First-principles data

- clean (110) facet of RuAl, ordered monolayer of the carboxylic acid C13H23F3O2 (R-COOH → RCOO* + ½ H2, R = 12,12,12-trifluorododecyl), coverage 3.19 molecules nm⁻², 2 per surface cell: rev-vdW-DF2 (remark: r2SCAN+rVV10's magnetism here may be an artefact) number of gauche defects in the chains 0 per cell, number of adsorbate–surface bonds averaged over the molecules 2 per molecule, O(molecule)–Al(surface) bond length 1.89 Å, mean bonding distance between oxygen in the molecule and ruthenium in the surface 2.14 Å